DFT results

r²SCAN+rVV10 predicts that the etch step (*O)3SiF + HF(g) + HF(g) → (*O)2SiF2 + *OH + HF(g) (HF breaking the Si-O back bond, with a second HF as the proton's relay; once the site has reacted with 1 HF) on siloxane-terminated α-quartz SiO₂(0001), bare (1.44 nm² cell) has a shift in the out-of-plane dipole per cell relative to the pre-step surface (positive toward vacuum, after reaction and loss of any volatile product) of 0.03 e Å. r²SCAN+rVV10 predicts that the etch step (*Si)2(*SiF)SiF + CF3(g) → (*Si)2SiF(CF3) + *SiF• (CF3• breaking the Si-Si dimer bond) on Si(100)-(2×1), with one F on each dimer atom (1.18 nm² cell) has a change in the slab's outward dipole per simulation cell on going from the unreacted surface to the saddle point of 0.13 e Å, a Hirshfeld charge of the reacting C in the TS of 0.25 e and an outward supercell dipole with surface-bound products minus that of the starting surface of -0.01 e Å.